{"compound": "RbAg₃Te₂", "space_group": "P3̄m1", "system": "+0.8% biaxial strain in the (0001) plane", "method": "r²SCAN+D4", "energy relative to the unstrained cell [meV/atom]": 0.339, "mean in-plane stress, positive in tension [GPa]": 0.189}
{"compound": "ZrTi₂RuN₄", "space_group": "R3m", "method": "PET-OMAD-S (machine-learned potential)", "shear modulus (Hill average) [GPa]": 141.3, "Young's modulus (Hill average) [GPa]": 358.9, "elastic constant C11 [GPa]": 482.2, "elastic constant C12 [GPa]": 163.3, "elastic constant C13 [GPa]": 192.6, "elastic constant C33 [GPa]": 315.8}
{"compound": "Pd3Zn", "space_group": "Pm-3m", "method": "SCAN", "volume [Å³ per atom]": 14.4}
{"compound": "Ag₂AlBS₄", "space_group": "I4̄", "method": "GGA-PBEsol", "static permittivity": 9.1}